Calculated properties

Formula	Case	Method	Remark	Quadrupole coupling C_Q of ⁶⁷Zn [MHz]
reduced-density amorphous InGaZnO4 (ρ = 5.53 g cm⁻³)	Zn atom (bonded to 4 O; to 5 O without the defect; 2.66 Å from the defect) at an O vacancy holding one H (charge -1; as H on metal; the missing O was bonded to 1 In, 1 Ga and 2 Zn; nearest metals Ga at 1.9 Å, Zn at 2.0 Å, In at 2.2 Å, Zn at 2.7 Å and Ga at 3.5 Å)	HSE06 on r2SCAN geometries	such values missed their lab check; a learned potential made the glass; it may ionize in a larger cell; metals trap two of the electrons, and in HSE06 such forms are almost never as stable as charge +1	-16.1